Computed values

According to GAM, Co3CuNi4 (space group P2/m) has a magnetic moment of 1.0 μB/atom.